{"compound": "GaN", "system": "manganese-vacancy pair (Mn_{Ga}–V_{N}), charge 0, spin 5/2, about Cs symmetry, nucleus: Ga with 4 N at 1.91 to 1.95 Å, 3.16 Å from the atom with the most spin", "method": "r2SCAN on HSE06 geometries", "remark": "the isotropic part lacks core polarization; in a test radical the isotropic part was over 25% off the all-electron value", "Fermi contact term for ⁶⁹Ga [MHz]": 11.5, "dipolar hyperfine coupling T(⁶⁹Ga) (A∥ = A_iso + 2T) [MHz]": 0.69}